Calculated properties

Calculations on NaCoGeO4 [P21/m, no. 11] with r2SCAN yield a crystal density of 4.69 g/cm3, an energy above the convex hull of competing phases of -4 meV per atom and a cohesive energy (E_coh) of 4.73 eV/atom. With HSEsol, we obtain for Cu2B2Se3S [Pmn21, no. 31] an electronic dielectric constant of 7.48, a lowest zone-center optical phonon frequency of 69 cm-1 and a wavenumber of the highest vibrational mode at the Brillouin zone center with TO–LO splitting of 754 cm-1. With Meep, on r2SCAN, we obtain for Ta2WRu [Fm-3m] an extinction ratio of the wire grid at 248 nm of 35.0 dB and a 248 nm transmittance as a wire-grid polarizer of 49 %. With r2SCAN, we obtain for Mg2Si5As8 [P-42m, no. 111] a calculated Eg^dir of 0.72 eV. Calculations on GaGeAsSe [R3m, no. 160] with r2SCAN+rVV10 yield a crystal density of 5.04 g/cm3 and a cohesive energy (E_coh) of 3.57 eV/atom. Calculations on Nb6V3O11 [R-3m, no. 166] with Meep, on r2SCAN+U with the gap of HSE06 yield an extinction ratio of the wire grid at 365 nm of 22.6 dB and a 365 nm transmittance as a wire-grid polarizer of 67 %. Calculations on schafarzikite-type zinc antimonite (element: O) with HSE06, with a core hole yield a difference between the highest and lowest site-resolved oxygen 1s binding energies in HSE06 of 0.82 eV. Calculations on FeNiSi4 [P4/mmm] with r2SCAN yield an atomic volume of 12.7 Å³ per atom. With r2SCAN+rVV10, harmonic, we obtain for ScSbSe3 [R3m, no. 160] a lowest zone-center optical phonon frequency from r2SCAN (imaginary modes shown as negative) of 55 cm-1, a highest Γ-point phonon frequency without LO-TO splitting (r2SCAN) of 273 cm-1, a lowest phonon frequency at cell-doubling wave vectors from r2SCAN (negative values denote imaginary modes) of 20 cm-1, a r2SCAN most negative phonon frequency (0 if no imaginary modes) of 0 cm-1, a r²SCAN maximum phonon frequency ω_max of 286 cm-1 and an average phonon frequency (r2SCAN) of 139 cm-1. With Boltzmann equation in r2SCAN, we obtain for TcAlGe [I4mm, no. 107] (temperature: 300) an avg. lattice thermal conductivity (LTC) at room temperature with the r2SCAN meta-GGA of 19.4 W/m·K, a κ_lat along the lowest-conductivity axis (T = 300 K, BTE, r²SCAN) of 15.11 W/m·K, a κph anisotropy ratio (max/min, 300 K, r2SCAN-BTE) of 1.42, an average phonon broadening relative to mode frequency at room temperature from the BTE with the r2SCAN functional of 0.54 % and a wave-like tunneling fraction of the lattice thermal conductivity at room temperature from the Boltzmann transport equation with r2SCAN of 0.47 %. Calculations on B6TeO12 [R-3] with HSE06 yield an atomic volume of 10.5 Å³ per atom. Calculations on MgTeO4 [I-4, no. 82] (spin-unpolarized) with r2SCAN yield a formation enthalpy of -1.52 eV/atom. Calculations on Tl3GeO6 [Cmc21, no. 36] with r2SCAN yield an electrical resistivity of a square nanowire 8 nm wide at room temperature (r2SCAN) of 78.8 μΩ-cm. Calculations on Sc4HO2 [P-42m] with r2SCAN+rVV10 yield a max ν_NQR(⁴⁵Sc) of 10.56 MHz. With r2SCAN, we obtain for Pt5Al2O4 [R-3m, no. 166] a crystal density of 13.82 g/cm3, an energy above the convex hull of competing phases of 28 meV per atom and an electronic DOS g(EF) of 0.30 per eV per atom. With r2SCAN+rVV10, we obtain for the (10-13) surface of WMoTe4 [P-6m2] (remark: may be polar) a γ_surf of 0.84 J/m^2. Calculations on BaMg3AgIn [P-6m2, no. 187] with r2SCAN yield a crystal density of 4.44 g/cm3, an energy above the convex hull of competing phases of 69 meV per atom, a cohesive energy (E_coh) of 2.30 eV/atom and an electronic DOS g(EF) of 0.57 per eV per atom. With Meep, on r2SCAN with the gap of HSE06, we obtain for AgGe2P3 [Cmc21, no. 36] an extinction ratio of the wire grid at 365 nm of 40.2 dB and a 365 nm transmittance as a wire-grid polarizer of 63 %. With HSE06 with spin-orbit coupling where it matters, at 300 K, we obtain for orthorhombic antimony selenide a HSE06 density-of-states hole mass mdh of 2.56 m_0 and an electron density-of-states effective mass (HSE06) of 0.97 m_0. With r2SCAN, we obtain for monoclinic lanthanum vanadate a lattice thermal conductivity along the most conductive direction at room temperature (BTE, r2SCAN) of 2.66 W/m·K. With the bands' velocities (r2SCAN, with PBEsol's spin-orbit correction), we obtain for Ta4C3 [P63/mmc, no. 194] (spin-orbit: if heavy) a r2SCAN plasma energy including any spin-orbit correction of 3.04 eV. With r2SCAN, we obtain for K2BaBeI4Br2 [Cmc21, no. 36] a crystal density of 3.60 g/cm3, an energy above the convex hull of competing phases of 35 meV per atom and a cohesive energy (E_coh) of 3.16 eV/atom. Calculations on sodium iodate (NaIO3) [R3c, no. 161] with a fit to the RPA's screening (on r2SCAN's bands) yield an inverse screening length of 1.28 Å⁻¹. With r2SCAN, we obtain for rutile rhodium dioxide a modulus of rigidity (G) of 90 GPa and an E of 243 GPa. With r2SCAN, we obtain for silver tellurite (Ag2TeO3) [P21/c, no. 14] a magnetization M of 0.00 μB per atom. Calculations on the MoZnGa3 (21-31) surface [R-3m, no. 166] with r2SCAN yield a work function of 4.16 eV. With r2SCAN, we obtain for CsGaP [Immm, no. 71] a crystal density of 3.45 g/cm3, an energy above the convex hull of competing phases of 111 meV per atom and a cohesive energy (E_coh) of 2.72 eV/atom. With Boltzmann equation in r2SCAN+U, with Al's mass set to 183.8, we obtain for AlW(BO3)2 [R-3, no. 148] (temperature: 300, grain: 20, mass of: Al, mass: 183.8) an average frequency-normalised phonon broadening at room temperature from Boltzmann transport in r2SCAN+U with a modified mass for one element of 0.69 %, a relative coherence contribution to the lattice thermal conductivity at room temperature (BTE, r2SCAN+U, mass of one element modified) of 0.85 %, a 4ph share of the total scattering rate of heat-carrying phonons at room temperature (r2SCAN+U phonon BTE, mass substitution on one element) of 2.5 % and a mean free path above which phonons carry half of the heat at room temperature (Boltzmann transport equation, r²SCAN+U, altered mass for one element) of 133.8 nm. With r2SCANh, we obtain for K2TiZnSi2 [P-4m2, no. 115] a calculated VBM–CBM gap of 0.90 eV. Calculations on LiInSi2N4 [I-42m, no. 121] with r2SCAN yield a calculated Eg^dir of 3.01 eV. With r2SCAN, we obtain for the (110) surface of LuPtSn [F-43m] a γ_surf of 1.28 J/m^2. Calculations on BiCdO2Cl [Pnma, no. 62] with HSE06+D3 yield a magnetization M of 0.00 μB per atom.